[r²SCAN+rVV10] amorphous Zr-doped Ta2O5 (12 cation % Zr) (remark: a learned potential made the glass): minimum thermal conductivity at room temperature (Cahill-Pohl model) = 0.77 W/m-K, Cahill-Pohl minimum thermal conductivity at high temperature = 0.83 W/m-K, speed of sound (longitudinal) = 4.07 km s⁻¹, transverse sound velocity = 2.25 km s⁻¹
[r²SCAN+rVV10] amorphous Hf19.7Si14.9O57.5N7.8 (remark: a learned potential made the glass): minimum thermal conductivity at room temperature (Cahill-Pohl model) = 0.94 W/m-K, Cahill-Pohl minimum thermal conductivity at high temperature = 1.0 W/m-K, speed of sound (longitudinal) = 4.85 km s⁻¹, transverse sound velocity = 2.68 km s⁻¹
[r²SCAN+rVV10] amorphous Sb25As5Te45Se25 (remark: a learned potential made the glass; its conductivities tend to be high): minimum thermal conductivity at room temperature (Cahill-Pohl model) = 0.23 W/m-K, Cahill-Pohl minimum thermal conductivity at high temperature = 0.23 W/m-K, speed of sound (longitudinal) = 2.12 km s⁻¹, transverse sound velocity = 1.10 km s⁻¹
[r²SCAN+rVV10] amorphous antimony-selenium-sulfur (32 at.% Sb, 63 at.% Se and 5 at.% S) (remark: a learned potential made the glass; its conductivities tend to be high): minimum thermal conductivity at room temperature (Cahill-Pohl model) = 0.28 W/m-K, Cahill-Pohl minimum thermal conductivity at high temperature = 0.28 W/m-K, speed of sound (longitudinal) = 2.33 km s⁻¹, transverse sound velocity = 1.26 km s⁻¹
[r²SCAN+rVV10] amorphous Al20Sr12Si10.2Ba2.2O37.8N17.8 (remark: a learned potential made the glass): minimum thermal conductivity at room temperature (Cahill-Pohl model) = 1.0 W/m-K, Cahill-Pohl minimum thermal conductivity at high temperature = 1.2 W/m-K, speed of sound (longitudinal) = 5.98 km s⁻¹, transverse sound velocity = 3.25 km s⁻¹
[r²SCAN+rVV10] amorphous Hf-Y-La-Al-O (cation ratio Hf:Y:La:Al = 43:37:15:5) (remark: a learned potential made the glass): minimum thermal conductivity at room temperature (Cahill-Pohl model) = 0.88 W/m-K, Cahill-Pohl minimum thermal conductivity at high temperature = 0.97 W/m-K, speed of sound (longitudinal) = 4.95 km s⁻¹, transverse sound velocity = 2.54 km s⁻¹
[r²SCAN+rVV10] amorphous Hf67Ti27Zn6 oxide (remark: a learned potential made the glass): minimum thermal conductivity at room temperature (Cahill-Pohl model) = 0.93 W/m-K, Cahill-Pohl minimum thermal conductivity at high temperature = 1.0 W/m-K, speed of sound (longitudinal) = 4.82 km s⁻¹, transverse sound velocity = 2.48 km s⁻¹
[r²SCAN+rVV10] amorphous germanium-antimony-selenium-sulfur (20 at.% Ge, 22 at.% Sb, 43 at.% Se and 15 at.% S) (remark: a learned potential made the glass; its conductivities tend to be high): minimum thermal conductivity at room temperature (Cahill-Pohl model) = 0.29 W/m-K, Cahill-Pohl minimum thermal conductivity at high temperature = 0.29 W/m-K, speed of sound (longitudinal) = 2.40 km s⁻¹, transverse sound velocity = 1.29 km s⁻¹
[r²SCAN+rVV10] amorphous As5Se68Te27 (remark: a learned potential made the glass; its conductivities tend to be high): minimum thermal conductivity at room temperature (Cahill-Pohl model) = 0.23 W/m-K, Cahill-Pohl minimum thermal conductivity at high temperature = 0.23 W/m-K, speed of sound (longitudinal) = 2.06 km s⁻¹, transverse sound velocity = 1.08 km s⁻¹
[r²SCAN+rVV10] amorphous Hf-Zr-Ba-O (cation ratio Hf:Zr:Ba = 40:40:20) (remark: a learned potential made the glass): minimum thermal conductivity at room temperature (Cahill-Pohl model) = 0.81 W/m-K, Cahill-Pohl minimum thermal conductivity at high temperature = 0.89 W/m-K, speed of sound (longitudinal) = 4.61 km s⁻¹, transverse sound velocity = 2.39 km s⁻¹
[r²SCAN+rVV10] amorphous germanium-tellurium-selenium (47 at.% Ge, 25 at.% Te and 28 at.% Se) (remark: a learned potential made the glass; its conductivities tend to be high): minimum thermal conductivity at room temperature (Cahill-Pohl model) = 0.33 W/m-K, Cahill-Pohl minimum thermal conductivity at high temperature = 0.34 W/m-K, speed of sound (longitudinal) = 2.67 km s⁻¹, transverse sound velocity = 1.48 km s⁻¹
[r²SCAN+rVV10] amorphous Hf83Si17 oxide (remark: a learned potential made the glass): minimum thermal conductivity at room temperature (Cahill-Pohl model) = 0.91 W/m-K, Cahill-Pohl minimum thermal conductivity at high temperature = 1.0 W/m-K, speed of sound (longitudinal) = 4.80 km s⁻¹, transverse sound velocity = 2.46 km s⁻¹
[r²SCAN+rVV10] amorphous Si35.9Sr6.8O14.9N42.4 (remark: a learned potential made the glass): minimum thermal conductivity at room temperature (Cahill-Pohl model) = 1.3 W/m-K, Cahill-Pohl minimum thermal conductivity at high temperature = 1.7 W/m-K, speed of sound (longitudinal) = 7.59 km s⁻¹, transverse sound velocity = 4.36 km s⁻¹
[r²SCAN+rVV10] amorphous Si:H (23 at.% H, mass density 2.113 g cm⁻³) (remark: a learned potential made the glass): minimum thermal conductivity at room temperature (Cahill-Pohl model) = 1.0 W/m-K, Cahill-Pohl minimum thermal conductivity at high temperature = 1.2 W/m-K, speed of sound (longitudinal) = 6.95 km s⁻¹, transverse sound velocity = 4.00 km s⁻¹
[r²SCAN+rVV10] amorphous Si-K-P-O (cation ratio Si:K:P = 57:30:13) (remark: a learned potential made the glass): minimum thermal conductivity at room temperature (Cahill-Pohl model) = 0.79 W/m-K, Cahill-Pohl minimum thermal conductivity at high temperature = 0.86 W/m-K, speed of sound (longitudinal) = 4.46 km s⁻¹, transverse sound velocity = 2.59 km s⁻¹
[r²SCAN+rVV10] amorphous Ta-Si-Al-O (cation ratio Ta:Si:Al = 69:23:8) (remark: a learned potential made the glass): minimum thermal conductivity at room temperature (Cahill-Pohl model) = 0.77 W/m-K, Cahill-Pohl minimum thermal conductivity at high temperature = 0.82 W/m-K, speed of sound (longitudinal) = 4.03 km s⁻¹, transverse sound velocity = 2.33 km s⁻¹
[r²SCAN+rVV10] amorphous Al-La-Sr-O (cation ratio Al:La:Sr = 65:25:10) (remark: a learned potential made the glass): minimum thermal conductivity at room temperature (Cahill-Pohl model) = 0.98 W/m-K, Cahill-Pohl minimum thermal conductivity at high temperature = 1.1 W/m-K, speed of sound (longitudinal) = 5.57 km s⁻¹, transverse sound velocity = 2.94 km s⁻¹
[r²SCAN+rVV10] amorphous Ag21Sb7S72 (remark: a learned potential made the glass; its conductivities tend to be high): minimum thermal conductivity at room temperature (Cahill-Pohl model) = 0.41 W/m-K, Cahill-Pohl minimum thermal conductivity at high temperature = 0.42 W/m-K, speed of sound (longitudinal) = 3.03 km s⁻¹, transverse sound velocity = 1.52 km s⁻¹
[r²SCAN+rVV10] amorphous gallium-germanium-tellurium (16 at.% Ga, 18 at.% Ge and 66 at.% Te) (remark: a learned potential made the glass; its conductivities tend to be high): minimum thermal conductivity at room temperature (Cahill-Pohl model) = 0.26 W/m-K, Cahill-Pohl minimum thermal conductivity at high temperature = 0.27 W/m-K, speed of sound (longitudinal) = 2.36 km s⁻¹, transverse sound velocity = 1.31 km s⁻¹
[r²SCAN+rVV10] amorphous (Hf0.65Ti0.35)O2 (remark: a learned potential made the glass): minimum thermal conductivity at room temperature (Cahill-Pohl model) = 1.0 W/m-K, Cahill-Pohl minimum thermal conductivity at high temperature = 1.1 W/m-K, speed of sound (longitudinal) = 5.07 km s⁻¹, transverse sound velocity = 2.70 km s⁻¹
[r²SCAN+rVV10] amorphous germanium-phosphorus-selenium (36 at.% Ge, 11 at.% P and 53 at.% Se) (remark: a learned potential made the glass; its conductivities tend to be high): minimum thermal conductivity at room temperature (Cahill-Pohl model) = 0.32 W/m-K, Cahill-Pohl minimum thermal conductivity at high temperature = 0.33 W/m-K, speed of sound (longitudinal) = 2.59 km s⁻¹, transverse sound velocity = 1.41 km s⁻¹
[r²SCAN+rVV10] amorphous La-Sr-O (cation ratio La:Sr = 58:42) (remark: a learned potential made the glass): minimum thermal conductivity at room temperature (Cahill-Pohl model) = 0.61 W/m-K, Cahill-Pohl minimum thermal conductivity at high temperature = 0.64 W/m-K, speed of sound (longitudinal) = 4.07 km s⁻¹, transverse sound velocity = 2.01 km s⁻¹
[r²SCAN+rVV10] amorphous Sn65In20W15 oxide (remark: a learned potential made the glass): minimum thermal conductivity at room temperature (Cahill-Pohl model) = 0.85 W/m-K, Cahill-Pohl minimum thermal conductivity at high temperature = 0.93 W/m-K, speed of sound (longitudinal) = 4.62 km s⁻¹, transverse sound velocity = 2.36 km s⁻¹
[r²SCAN+rVV10] amorphous Sb37Ge31Te27Se5 (remark: a learned potential made the glass; its conductivities tend to be high): minimum thermal conductivity at room temperature (Cahill-Pohl model) = 0.31 W/m-K, Cahill-Pohl minimum thermal conductivity at high temperature = 0.32 W/m-K, speed of sound (longitudinal) = 2.65 km s⁻¹, transverse sound velocity = 1.47 km s⁻¹